Hg6TeSSe4 in Cm was studied in Stillinger-Weber (force field), where its average volume per atom equals 28.5 Å^3/atom.